Calculated properties

ZnGaAsS (R3m) was studied in DFT (PBEsol), where its calculated widest gap near the Fermi level equals 0.897 eV and its calculated gap between filled and empty levels equals 0.897 eV.
The (100) surface of SrAuIn (Pnma) (film 15.3 angstroms in thickness) was studied in r²SCAN+SOC (remark: doubtful: it includes the strain energy of another functional's geometry), where its surface energy equals 0.87 J/m2.
Within r²SCAN+SOC, the (11$\bar{2}$0) surface of Ba$_{2}$MgAu$_{6}$Si (R$\bar{3}$m) (film 10.1 angstroms in thickness) (remark: doubtful: it includes the strain energy of another functional's geometry) is found to have a surface energy of 0.69 J/m2.
The (001) surface of ZrMnGe (I4/mmm) (film 13.5 angstroms in thickness) was studied in r²SCAN+rVV10, where its work function equals 3.32 eV.